DFT results

formula, symmetry, case, theory, remark, result
alpha-quartz SiO2, P3221, "P on Si's site next to interstitial H, net spin 0 μB at charge +2 and 1 μB at charge +1", HISS, it has rearranged away from the named sites; one charge is never the lowest (negative U); the pair isn't bound at some charges; one vibration describes it poorly; from an extrapolated curve; such values missed their lab check, "Huang–Rhys factor for lattice relaxation after the charge-state change +2 → +1, evaluated in charge state +1 110"
monoclinic HfO2, P21/c, "F on O's site next to In on Hf's site, on the O site with 3 Hf neighbours at a mean 2.08 Å, net spin 1 μB at charge -1 and 0 μB at charge -2", DFT-HSE06, one charge is never the lowest (negative U); it has rearranged away from the named sites; one vibration describes it poorly; such values missed their lab check, "Huang–Rhys factor for lattice relaxation after the charge-state change -2 → -1, evaluated in charge state -1 94; effective phonon energy at charge -1, -1/-2 configuration coordinate 22 meV; effective phonon energy at charge -2, -1/-2 configuration coordinate 24 meV"